Simulation summary

formula, symmetry, system, functional, workfunction [eV]
RhCu2Al7, P4/mnc, (111) surface, r²SCAN, 4.24
monoclinic Sc₆CAs₂, "P2₁/c, monoclinic", (100) slab, r²SCAN, 2.93
tetragonal Rh₂SrP₂, "I4/mmm, tetragonal", (105) slab, PBEsol, 3.35
cubic Be₂AuRu, "Fm-3m, cubic", (110) slab, r²SCAN+rVV10, 5.05
orthorhombic NiNdGe₂, "Cmcm, orthorhombic", "(131) slab, no spin", r²SCAN, 3.92
trigonal Pa₂NdO₆, "P-3m1, trigonal", (01-12) slab, r²SCAN+rVV10, 2.52
cubic MnNb, "Pm-3m, cubic", "(211) slab, no spin", r²SCAN, 3.66
Ta2CuGa3, P63/mmc, (21-30) surface, r²SCAN, 4.35
orthorhombic V₂BC, "Cmcm, orthorhombic", (101) slab, PBEsol, 4.52
orthorhombic Sc₂GeP, "Cmcm, orthorhombic", (111) slab, r²SCAN, 4.03
trigonal Mn₂BiO₆, "P-31m, trigonal", (10-11) slab, r²SCAN, 6.57
orthorhombic Zr₃GeO, "Cmcm, orthorhombic", (132) slab, r²SCAN, 3.45
tetragonal Nb₃Si, "I-4, tetragonal", (150) slab, r²SCAN, 3.89
monoclinic CuPr₂Si₂, "C2/m, monoclinic", (100) slab, r²SCAN, 3.00
monoclinic Sc₅CO₅, "C2/m, monoclinic", (101) slab, r²SCAN, 1.83
tetragonal CuSmSb₂, "P4/nmm, tetragonal", (201) slab, PBEsol, 4.20
trigonal InCd₆Sr₂, "P-3m1, trigonal", (0001) slab, r²SCAN, 2.81
NdFeGe2, P21/m, (001) surface, r²SCAN, 4.39
HoFe2B2, I4/mmm, (105) surface, r²SCAN, 3.15
tetragonal Ta₃Si, "P4₂/n, tetragonal", (110) slab, r²SCAN, 3.75
cubic NaB₆, "Pm-3m, cubic", (211) slab, PBEsol, 4.46
orthorhombic Y₂SiP, "Cmcm, orthorhombic", (101) slab, r²SCAN, 3.50
Sc2PdAl, Fm-3m, (110) surface, r²SCAN, 3.87
hexagonal CoZr₅Sb₃, "P6₃/mcm, hexagonal", (21-30) slab, r²SCAN, 4.00